{"compound": "CdAu2F12", "space_group": "C2/c, no. 15", "method": "r2SCAN shifted to the HSE06 gap", "refractive index at 589 nm (along c)": 1.79, "refractive index at 589 nm (along b)": 1.79, "refractive index at 589 nm (perpendicular to the bc plane)": 1.81}
{"compound": "NaUO2F2", "space_group": "P21/c, no. 14", "method": "r2SCAN+U shifted to the HSE06 gap", "refractive index at 589 nm (nearly perpendicular to the bc plane)": 1.74, "refractive index at 589 nm (along b)": 1.79, "refractive index at 589 nm (at 4° from c)": 1.89}
{"compound": "Na2Pd(OH)6", "space_group": "P-3", "method": "r2SCAN+rVV10 shifted to the HSE06 gap", "refractive index at 589 nm (across c)": 1.88, "refractive index at 589 nm (along c)": 1.93}
{"compound": "Li8PuS6", "space_group": "R-3, no. 148", "method": "r2SCAN shifted to the HSE06 gap", "refractive index at 589 nm (across c)": 2.33, "refractive index at 589 nm (along c)": 2.34}
{"compound": "Ca2Al2Se5", "space_group": "P-3m1, no. 164", "method": "r2SCAN+rVV10 shifted to the HSE06 gap", "refractive index at 589 nm (across c)": 2.41, "refractive index at 589 nm (along c)": 2.48}
{"compound": "LiSr2Nb3O10", "space_group": "C2", "method": "r2SCAN shifted to the HSE06 gap", "refractive index at 589 nm (along b)": 2.11, "refractive index at 589 nm (along a)": 2.11, "refractive index at 589 nm (perpendicular to the ab plane)": 2.15}
{"compound": "BaNd2ZnO5", "space_group": "I4/mcm, no. 140", "method": "r2SCAN shifted to the HSE06 gap", "refractive index at 589 nm (across c)": 2.08, "refractive index at 589 nm (along c)": 2.06}
{"compound": "Cs6AlAs3", "space_group": "P21/m, no. 11", "method": "r2SCAN+rVV10 shifted to the HSE06 gap", "refractive index at 589 nm (along b)": 3.03, "refractive index at 589 nm (at 10° from c)": 3.30, "refractive index at 589 nm (nearly perpendicular to the bc plane)": 3.83}